DFT results

Calculations on the CoGe₂(110) [Cmce]/Li₃N(101̄0) [P6/mmm] interface with r²SCAN+rVV10 with HSE06 band edges (remark: this method failed a lab check: a barrier's change between two metals on one substrate) yield an electron barrier height of 0.735 eV and a hole barrier height of 1.27 eV.
With r²SCAN+rVV10, we obtain for TlF(001) [Pbcm] with a RuO₂(101) [P4₂/mnm] overlayer, fit 2 a shortest nearest-neighbor distance across the interface of 2.07 Å and an interface dipole barrier of 0.971 eV.
With r²SCAN+rVV10 with HSE06 band edges, we obtain for P212121 Ag2SiO3(001) on I4/mmm Ca4P2O(001) a valence band offset of Ag₂SiO₃ with respect to Ca₄P₂O of -1.39 eV and a conduction band offset of Ag₂SiO₃ with respect to Ca₄P₂O of -1.40 eV.
Calculations on a Nb(110)/SrO(110) stack with r²SCAN+rVV10 (remark: this method failed a lab check: a work of adhesion's change between two substrates) yield an interface separation energy of 1.80 J/m2, a work of adhesion W_ad (at most 2γ_metal) of 1.80 J/m2 and a contact angle θ of 106 deg.
With DFT-r2SCAN, we obtain for the SiGe(110)–Cu interface a specific interface energy γ_i of 0.898 J/m2.
Calculations on P63/mmc Mg(10-10) on Pn-3m Cu2O(111) with r²SCAN+rVV10 with HSE06 band edges (remark: this method failed a lab check: a barrier's change between two metals on one substrate) yield an electron barrier height of 0.395 eV and a hole barrier height of 1.56 eV.
Calculations on a Pd(001)/YOF(0001) stack with r²SCAN+rVV10 (remark: this method failed a lab check: a work of adhesion's change between two substrates) yield an interface separation energy of 0.610 J/m2, a work of adhesion W_ad (at most 2γ_metal) of 0.608 J/m2 and a contact angle θ of 135 deg.
Calculations on monolayer PtTeS stacked on monolayer GaGeTe with r²SCAN+rVV10 with HSE06 band edges (remark: unreliable, as it has next to no gap; this method failed a lab check: barrier for holes) yield a valence band offset of GaGeTe with respect to PtTeS of 0.741 eV.
With r²SCAN+rVV10, we obtain for Im-3m Nb(110) on Cmc21 Cs2S3(110) (remark: this method failed a lab check: work of separation) a work of separation per unit area of 1.19 J/m2.
Calculations on Pr₃NiTe [P2₁/m] with DFT-r2SCAN (remark: 4f moments left out) yield a net magnetization of 0.00 μB/atom.
With r²SCAN+rVV10, we obtain for Mg₃Sb₂(101̄1) [P3̄m1] with a CsBr(110) [Pm3̄m] overlayer a work of separation per unit area of 0.358 J/m2, a shortest nearest-neighbor distance across the interface of 2.61 Å and an interface dipole barrier of -0.802 eV.
Calculations on P21/m PbTi3O7(001) on F-43m BP(111)B with r²SCAN+rVV10 with HSE06 band edges yield a valence band offset of PbTi₃O₇ with respect to BP of -2.05 eV and a conduction band offset of PbTi₃O₇ with respect to BP of -0.713 eV.
With r²SCAN+rVV10, we obtain for Cr(110) on TaN(10−10) (tungsten carbide structure) an interface separation energy of 3.38 J/m2, a work of adhesion W_ad (at most 2γ_metal) of 3.38 J/m2, a contact angle θ of 85.5 deg and a metal–substrate distance of 1.78 Å.
Calculations on a CuAu(101)/SnO(001) stack with r²SCAN+rVV10 (remark: this method failed a lab check: a work of adhesion's change between two substrates) yield an interface separation energy of 1.05 J/m2, a work of adhesion W_ad (at most 2γ_metal) of 1.05 J/m2 and a contact angle θ of 105 deg.
Calculations on TaN(100) [Fm3̄m] with a Cr₂AlC(0001) [P6₃/mmc] overlayer with r²SCAN+rVV10 yield a work of separation per unit area of 3.95 J/m2, a shortest nearest-neighbor distance across the interface of 2.18 Å and a contact potential difference of 1.69 eV.
Calculations on P63/mmc Ti3Al(0001) on P41212 SiO2(101) with r²SCAN+rVV10 yield a shortest nearest-neighbor distance across the interface of 1.98 Å and an interface dipole barrier of -1.75 eV.
With r²SCAN+rVV10, we obtain for GeTe(112̄0) [R3m] with an ErMg(110) [Pm3̄m] overlayer a shortest nearest-neighbor distance across the interface of 2.68 Å and an interface dipole barrier of -0.777 eV.
With r²SCAN+rVV10, we obtain for Cu₂ZnSnS₄(001) [I4̄] with a CaHI(001) [P4/nmm] overlayer a work of separation per unit area of 0.340 J/m2, a shortest nearest-neighbor distance across the interface of 3.18 Å and an interface dipole barrier of -0.612 eV.
With r²SCAN+rVV10, we obtain for YRh₂(100) [Fd3̄m] with a LaBi(100) [Fm3̄m] overlayer a work of separation per unit area of 1.99 J/m2, a shortest nearest-neighbor distance across the interface of 2.58 Å and a contact potential difference of -0.487 eV.
With r²SCAN+rVV10, we obtain for the (111) surface of La2ZnBi4 [P-4m2] a surface energy σ of 0.84 J/m2.
With HSE06 + spin-orbit coupling, we obtain for the InGaAs (37.5% In)/In₀.₅Al₀.₁₂₅Ga₀.₃₇₅As₀.₈₁₂₅Sb₀.₁₈₇₅ heterojunction, strained to InP (001) a conduction band offset of In₀.₅Al₀.₁₂₅Ga₀.₃₇₅As₀.₈₁₂₅Sb₀.₁₈₇₅ with respect to In₀.₃₇₅Ga₀.₆₂₅As of 0.165 eV, a valence band offset of In₀.₃₇₅Ga₀.₆₂₅As with respect to In₀.₅Al₀.₁₂₅Ga₀.₃₇₅As₀.₈₁₂₅Sb₀.₁₈₇₅ of -0.115 eV, a computed E_g(In₀.₃₇₅Ga₀.₆₂₅As) of 0.602 eV and a computed E_g(In₀.₅Al₀.₁₂₅Ga₀.₃₇₅As₀.₈₁₂₅Sb₀.₁₈₇₅) of 0.651 eV.
With r²SCAN+rVV10 with HSE06 band edges, we obtain for the Cu₂GeTe₃(010) [Imm2]/Zn₂V₂O₇(110) [C2/m] interface (remark: this method failed a lab check: a barrier's change between two metals on one substrate) an electron barrier height of 0.274 eV and a hole barrier height of 3.18 eV.
With r²SCAN+rVV10, we obtain for monolayer MoTeSe stacked on monolayer Mo₀.₇₅W₀.₂₅Te₂ a binding energy per unit area of 17.5 meV Å⁻², a d_int of 3.68 Å and an interfacial dipole step ΔV of 0.112 eV.
With r²SCAN+rVV10 with HSE06 band edges, we obtain for the WS₂(0001) [P6₃/mmc]/InBr(010) [Cmcm] interface a valence band offset of WS₂ with respect to InBr of -0.767 eV and a conduction band offset of WS₂ with respect to InBr of -0.569 eV.
With r²SCAN+rVV10, we obtain for K(110) on Ti2N(110) (anti-rutile structure) an interface separation energy of 0.980 J/m2, a work of adhesion W_ad (at most 2γ_metal) of 0.265 J/m2, a contact angle θ of 0 deg and a metal–substrate distance of 2.30 Å.
With r²SCAN+rVV10, we obtain for Fm-3m Ag(111) on P63/mmc Ti2AlC(0001) a work of separation per unit area of 3.29 J/m2, a shortest nearest-neighbor distance across the interface of 2.62 Å and a contact potential difference of -0.363 eV.
With DFT-r2SCAN, we obtain for the (001) surface of LiNi4Cd8 [I4/mmm] (no spin) an E_vac − E_F of 3.79 eV.
Calculations on the Au(111) [Fm3̄m]/GaS(0001) [P6₃/mmc] interface with r²SCAN+rVV10 with HSE06 band edges (remark: this method failed a lab check: a barrier's change between two metals on one substrate) yield an electron barrier height of 0.587 eV and a hole barrier height of 1.69 eV. In the lab, Au on GaS shows a Schottky barrier for holes of 0.75 eV.
Calculations on PtSeTe on SnSe2 with r²SCAN+rVV10 (remark: unreliable, as it has next to no gap) yield a binding energy per unit area of 13.8 meV Å⁻², a d_int of 3.62 Å and an interfacial dipole step ΔV of -0.330 eV.
Calculations on CuInSe₂(110) [I4̄2d] with a BaO(100) [Fm3̄m] overlayer with r²SCAN+rVV10 yield a work of separation per unit area of 0.680 J/m2, a shortest nearest-neighbor distance across the interface of 2.08 Å and an interface dipole barrier of -2.56 eV.
With r²SCAN+rVV10, we obtain for CaTe(100) [Fm3̄m] with a SrSe(100) [Fm3̄m] overlayer, fit 2 a work of separation per unit area of 0.325 J/m2, a shortest nearest-neighbor distance across the interface of 3.21 Å and an interface dipole barrier of -0.385 eV.
With r²SCAN+rVV10, we obtain for Pnma PbCl2(001) on I41/a CaZnF4(112) a work of separation per unit area of 0.472 J/m2, a shortest nearest-neighbor distance across the interface of 2.38 Å and an interface dipole barrier of -0.0543 eV.